Simulation summary

At the r2SCAN level, Pt1 Yb1 Zn1 (#62) shows a C11 of 140 GPa, a C12 of 77.2 GPa, a C13 of 64.9 GPa, a C22 of 135 GPa, a C23 of 105 GPa and a C33 of 144 GPa.
At the r2SCAN level, R-Nb₂O₅ (#12) shows a C46 of 1.5 GPa.
According to r2SCAN, Ga3 Ir1 Ti2 (#194) has a C11 of 256 GPa, a C12 of 161 GPa, a C13 of 62.6 GPa, a C33 of 225 GPa and a C44 of 69.6 GPa.
At the r2SCAN level, As1 Pd5 (#12) shows a C44 of 63.4 GPa, a C55 of 34.2 GPa, a C66 of 50.1 GPa, a C15 of 2.0 GPa, a C25 of 16.2 GPa and a C35 of -2.2 GPa.
According to r2SCAN, La3Rh2B2N3 (I4/mmm) has a C11 of 223 GPa, a C12 of 130 GPa, a C13 of 116 GPa, a C33 of 303 GPa, a C44 of 69.8 GPa and a C66 of 103 GPa.
At the r2SCAN+U level, Ni2 O5 Zn1 (#12) shows a C46 of -12.0 GPa.
According to r2SCAN+rVV10, SrSnS2 (P21/c) has a C46 of -1.5 GPa.
At the r2SCAN level, S1 Sn1 Zr3 (#62) shows a C44 of 70.5 GPa, a C55 of 66.6 GPa and a C66 of 92.6 GPa.